amorphous InGaZnO4, O vacancy holding one H (charge 0; as H on metal; the missing O was bonded to 3 In; nearest metals In at 2.0 Å, In at 2.2 Å, In at 2.3 Å, Zn at 3.1 Å and In at 3.1 Å) by LAK on r2SCAN geometries (remark: not checked against measurements; a learned potential made the glass; the structure isn't a minimum in HSE06; it may ionize in a larger cell; this form is never the stable one in HSE06) -> In, Ga and H hyperfine-induced ESR width (SD of the full spectrum about its centre) 258.9 mT, root-mean-square width of the entire electron spin resonance spectrum arising from indium, gallium and hydrogen hyperfine interactions (neglecting the nucleus that broadens it most) 73.6 mT, normalized participation ratio of the spin density (~170-atom cell) 0.055
amorphous In-Ga-Zn oxide (In:Ga:Zn = 1:1:4), O vacancy holding one H (charge 0; as H on metal; the missing O was bonded to 1 Ga and 2 Zn; nearest metals Ga at 1.9 Å, Zn at 2.0 Å, Zn at 2.3 Å, In at 2.8 Å and Zn at 3.5 Å) by HSE06 on r2SCAN geometries (remark: not checked against measurements; a learned potential made the glass; it may ionize in a larger cell; this form is never the stable one in HSE06) -> In, Ga and H hyperfine-induced ESR width (SD of the full spectrum about its centre) 509.3 mT, root-mean-square width of the entire electron spin resonance spectrum arising from indium, gallium and hydrogen hyperfine interactions (neglecting the nucleus that broadens it most) 5.9 mT, normalized participation ratio of the spin density (~160-atom cell) 0.028
amorphous 1:1:2 indium-gallium-zinc oxide, O vacancy holding one H (charge 0; as H on metal; the missing O was bonded to 3 In and 1 Zn; nearest metals Zn at 1.9 Å, In at 2.0 Å, In at 2.3 Å, In at 2.6 Å and Zn at 3.7 Å) by r2SCAN (remark: not checked against measurements; a learned potential made the glass; it may ionize in a larger cell; this form is never the stable one in HSE06) -> In, Ga and H hyperfine-induced ESR width (SD of the full spectrum about its centre) 503.0 mT, root-mean-square width of the entire electron spin resonance spectrum arising from indium, gallium and hydrogen hyperfine interactions (neglecting the nucleus that broadens it most) 112.4 mT, normalized participation ratio of the spin density (~160-atom cell) 0.058
amorphous Ga-Zn oxide (Ga:Zn = 1:1), O vacancy holding one H (charge 0; as H on metal; the missing O was bonded to 2 Ga and 2 Zn; nearest metals Ga at 1.7 Å, Ga at 1.9 Å, Zn at 2.2 Å, Zn at 2.4 Å and Zn at 3.5 Å) by r2SCAN (remark: not checked against measurements; a learned potential made the glass; this form is never the stable one in HSE06) -> In, Ga and H hyperfine-induced ESR width (SD of the full spectrum about its centre) 87.5 mT, root-mean-square width of the entire electron spin resonance spectrum arising from indium, gallium and hydrogen hyperfine interactions (neglecting the nucleus that broadens it most) 12.5 mT, normalized participation ratio of the spin density (~160-atom cell) 0.044
amorphous In-Ga-Zn oxide (In:Ga:Zn = 4:1:1), O vacancy with one H 2.0 Å away (charge 0; as H on metal; the missing O was bonded to 3 In and 1 Zn; the metals nearest to the vacant site are In at 1.9 Å, Ga at 1.9 Å, In at 2.5 Å, In at 3.0 Å and Zn at 3.0 Å) by LAK on r2SCAN geometries (remark: not checked against measurements; a learned potential made the glass; the structure isn't a minimum in HSE06; it may ionize in a larger cell; this form is never the stable one in HSE06) -> In, Ga and H hyperfine-induced ESR width (SD of the full spectrum about its centre) 127.5 mT, root-mean-square width of the entire electron spin resonance spectrum arising from indium, gallium and hydrogen hyperfine interactions (neglecting the nucleus that broadens it most) 47.6 mT, normalized participation ratio of the spin density (~170-atom cell) 0.052
amorphous 3:2:1 indium-gallium-zinc oxide, O vacancy holding one H (charge 0; as H on metal; the missing O was bonded to 4 In; nearest metals In at 2.1 Å, In at 2.1 Å, In at 2.1 Å, In at 2.6 Å and In at 2.9 Å) by LAK on r2SCAN geometries (remark: not checked against measurements; a learned potential made the glass; it may ionize in a larger cell; this form is never the stable one in HSE06) -> In, Ga and H hyperfine-induced ESR width (SD of the full spectrum about its centre) 338.4 mT, root-mean-square width of the entire electron spin resonance spectrum arising from indium, gallium and hydrogen hyperfine interactions (neglecting the nucleus that broadens it most) 200.0 mT, normalized participation ratio of the spin density (~170-atom cell) 0.045
amorphous 1:4:1 indium-gallium-zinc oxide, O vacancy holding one H (charge 0; as H on metal; the missing O was bonded to 2 Ga; nearest metals Ga at 1.7 Å, Ga at 2.1 Å, Ga at 2.7 Å, Zn at 2.8 Å and Zn at 3.1 Å) by HSE06 on r2SCAN geometries (remark: not checked against measurements; a learned potential made the glass; it may ionize in a larger cell; this form is never the stable one in HSE06) -> In, Ga and H hyperfine-induced ESR width (SD of the full spectrum about its centre) 71.2 mT, root-mean-square width of the entire electron spin resonance spectrum arising from indium, gallium and hydrogen hyperfine interactions (neglecting the nucleus that broadens it most) 36.5 mT, normalized participation ratio of the spin density (~170-atom cell) 0.048
amorphous InGaO_x (In/Ga = 2/1), O vacancy holding one H (charge 0; as H on metal; the missing O was bonded to 2 In and 2 Ga; nearest metals Ga at 1.9 Å, Ga at 2.1 Å, In at 2.2 Å, In at 2.6 Å and Ga at 3.4 Å) by LAK on r2SCAN geometries (remark: not checked against measurements; a learned potential made the glass; the structure isn't a minimum in HSE06; it may ionize in a larger cell; this form is never the stable one in HSE06) -> In, Ga and H hyperfine-induced ESR width (SD of the full spectrum about its centre) 505.4 mT, root-mean-square width of the entire electron spin resonance spectrum arising from indium, gallium and hydrogen hyperfine interactions (neglecting the nucleus that broadens it most) 29.9 mT, normalized participation ratio of the spin density (~180-atom cell) 0.037
amorphous GaZnO_x (Ga/Zn = 5/1), O vacancy with two H 3.8 and 4.0 Å away (charge +1; as unbonded H and H on metal; the missing O was bonded to 3 Ga; the metals nearest to the vacant site are Ga at 1.7 Å, Ga at 2.1 Å, Ga at 2.5 Å, Ga at 3.0 Å and Ga at 3.4 Å) by LAK on r2SCAN geometries (remark: not checked against measurements; a learned potential made the glass; this form is never the stable one in HSE06) -> In, Ga and H hyperfine-induced ESR width (SD of the full spectrum about its centre) 23.4 mT, root-mean-square width of the entire electron spin resonance spectrum arising from indium, gallium and hydrogen hyperfine interactions (neglecting the nucleus that broadens it most) 4.9 mT, normalized participation ratio of the spin density (~170-atom cell) 0.018
amorphous GaZnO_x (Ga/Zn = 1/5), O vacancy holding one H (charge 0; as H on metal; the missing O was bonded to 1 Ga and 3 Zn; nearest metals Zn at 1.6 Å, Ga at 1.9 Å, Zn at 2.3 Å, Zn at 2.3 Å and Ga at 3.2 Å) by HSE06 on r2SCAN geometries (remark: not checked against measurements; a learned potential made the glass; it may ionize in a larger cell; this form is never the stable one in HSE06) -> In, Ga and H hyperfine-induced ESR width (SD of the full spectrum about its centre) 114.2 mT, root-mean-square width of the entire electron spin resonance spectrum arising from indium, gallium and hydrogen hyperfine interactions (neglecting the nucleus that broadens it most) 4.0 mT, normalized participation ratio of the spin density (~150-atom cell) 0.033
amorphous In-Ga-Zn oxide (In:Ga:Zn = 2:3:1), O vacancy with one H 4.0 Å away (charge 0; as H on metal; the missing O was bonded to 2 In and 2 Ga; the metals nearest to the vacant site are In at 1.7 Å, Zn at 1.8 Å, Ga at 2.2 Å, Ga at 3.2 Å and Ga at 3.6 Å) by LAK on r2SCAN geometries (remark: not checked against measurements; a learned potential made the glass; it may ionize in a larger cell; this form is never the stable one in HSE06) -> In, Ga and H hyperfine-induced ESR width (SD of the full spectrum about its centre) 171.3 mT, root-mean-square width of the entire electron spin resonance spectrum arising from indium, gallium and hydrogen hyperfine interactions (neglecting the nucleus that broadens it most) 27.6 mT, normalized participation ratio of the spin density (~170-atom cell) 0.050
amorphous GaZnO_x (Ga/Zn = 1/2), O vacancy (charge +1; the missing O was bonded to 1 Ga and 2 Zn; nearest metals Ga at 1.6 Å, Zn at 1.9 Å, Zn at 2.1 Å, Ga at 2.9 Å and Zn at 3.4 Å) by HSE06 on r2SCAN geometries (remark: not checked against measurements; a learned potential made the glass; this form is never the stable one in HSE06) -> In, Ga and H hyperfine-induced ESR width (SD of the full spectrum about its centre) 101.6 mT, root-mean-square width of the entire electron spin resonance spectrum arising from indium, gallium and hydrogen hyperfine interactions (neglecting the nucleus that broadens it most) 2.8 mT, normalized participation ratio of the spin density (~160-atom cell) 0.034